We ran r2SCAN on a Pt-on-Al substitution (Pt_Al) in cubic ordered In₀.₂₅Al₀.₇₅As [P4̄3m, no. 215] (alloy with an ordered atomic arrangement) (remark: this charge state isn't settled) and found that its shortest Pt–As bond length, q = -1 is 2.45 Å and its Pt off-site displacement, q = -1 is 0.01 Å.